First-principles data

A (100) film of Ca2MgPt2 (about 9 Å thick, with Sr for the outermost Ca) was studied in HISS, where its work function equals 2.9 eV.